the study of adsorption in HSE06+D4 (starting from r²SCAN's structures) run on Ba2HfO4 (I4/mmm), (001) surface finished: adsorption energy of F by HSE06+D4 = 0.812 eV
r²SCAN, against HSE06's band edges run on tetragonal Al4C2SeS (I-4), nitrogen-for-sulfur substitution (N_S) finished: defect's acceptor level, above the valence-band top = 0.45 eV, defect's deepest level, from the nearer band edge = 0.45 eV